rev-vdW-DF2 run on out-diffusion of F at the hexagonal MoSi2(10-11) surface terminated by Si, 1.4 F/nm², most stable site at 2.15–4.3 Å depth → most stable site at depth ≤ 2.15 Å (remark: not checked against measurements; metastable, as a structure with a displaced host atom lies lower; the saddle leads to a state with a displaced host atom; not the effective barrier, as the route passes a lower minimum that would trap the atom) finished: transition-state energy relative to the initial state, excluding zero-point energy = 0.53 eV
RPBE on rescaled rev-vdW-DF2 geometries run on outward P diffusion at CoSi2(111) (Si-terminated), 2.0 P/nm², most stable site at 2.58–5.16 Å depth → most stable site at depth ≤ 2.58 Å (remark: not checked against measurements; the thin clean slab is slightly more stable with its upper planes slid; metastable, as a structure with a displaced host atom lies over 1 eV lower; a whole plane shifted sideways, so it may depend on the slab's size; the saddle leads to a state with a displaced host atom; not the effective barrier, as the route passes a lower minimum that would trap the atom) finished: transition-state energy relative to the initial state, excluding zero-point energy = 0.55 eV
r2SCAN+rVV10 on rescaled rev-vdW-DF2 geometries run on out-diffusion of Si at the γ-TiAl(110) surface terminated by Al, indices of the four-atom cell, 1.5 Si atoms/nm², from its most stable site 2.15 to 5 Å deep to that up to 2.15 Å deep (remark: not checked against measurements; the slab may have a lower magnetic state; a whole plane shifted sideways, so it may depend on the slab's size; metastable, as a structure with a displaced host atom lies over 1 eV lower; the saddle leads to a state with a displaced host atom; not the effective barrier, as the route passes a lower minimum that would trap the atom) finished: transition-state energy relative to the initial state, excluding zero-point energy = 0.12 eV
rev-vdW-DF2 run on oxygen in-diffusion at the stepped Rh(211) surface, 1.4 O atoms/nm², from the lowest-energy site within 2.15 Å below the surface to the lowest-energy site at a depth of 2.15–4.3 Å (remark: not checked against measurements; not the effective barrier, as the route passes a lower minimum that would trap the atom) finished: transition-state energy relative to the initial state, excluding zero-point energy = 2.16 eV